At the SOGGA level, the (110) surface of HfZr4Zn5 (P4/mmm) (4.6 Å film) (remark: doubtful: it includes the strain energy of another functional's geometry) shows a surface formation energy of 2.03 J/m^2.
According to PBEsol, a rock-salt SrPo(001) slab (film thickness 16.9 Å) has a surface formation energy of 0.31 J/m^2.
At the PBEsol level, the (11-20) surface of Si5C3 (P3m1) (6.3 Å film) shows a surface formation energy of 1.57 J/m^2.
At the r2SCAN level, the (100) surface of Na2PdSe2 (Cmc21) (7.4 Å film) shows a surface formation energy of 0.92 J/m^2.
At the WC level, a triclinic ZrTiSi4(010) slab (P-1) (film thickness 5.0 Å) (remark: doubtful: it includes the strain energy of another functional's geometry) shows a surface formation energy of 1.77 J/m^2.
At the HSE03 level, the (100) surface of AuAg4Al (Cmmm) (7.8 Å film) (remark: doubtful: it includes the strain energy of another functional's geometry) shows a surface formation energy of 0.94 J/m^2.
At the HSE06 level, a monoclinic Ca8RhAg2(100) slab (C2/m) (film thickness 8.7 Å) (remark: doubtful: it includes the strain energy of another functional's geometry) shows a surface formation energy of 0.59 J/m^2.
According to EAM (force field), a tetragonal Zr4CoAg(101) slab (P4/mcc) (film thickness 8.3 Å) has a surface formation energy of 1.58 J/m^2.
According to PBEsol, the (001) surface of AuBiAs (P213) (6.6 Å film) has a surface formation energy of 0.52 J/m^2.
According to PET-OMat-S (machine-learned potential), an orthorhombic SrCo2GeN(100) slab (Cmcm) (film thickness 7.8 Å) has a surface formation energy of 1.22 J/m^2.
According to HSE12s, a cubic Sr2AgBi(110) slab (Fm-3m) (film thickness 14.0 Å) (remark: doubtful: it includes the strain energy of another functional's geometry) has a surface formation energy of 0.53 J/m^2.
At the LDA level, the (11-20) surface of CuInS2 (R3m) (9.7 Å film) (remark: doubtful: it includes the strain energy of another functional's geometry) shows a surface formation energy of 0.54 J/m^2.